Calculated properties

compound & space group & system & theory & vacuum work function [eV] \\
\hline
Ta2FeB2 & P4/mbm & (110) surface, ending in half a plane of B over Ta & DFT (r2SCAN) & 4.60 \\
Ta$_3$P (001) & P4$_2$/n & terminated by TaP over 2 Ta & DFT (r2SCAN) & 4.09 \\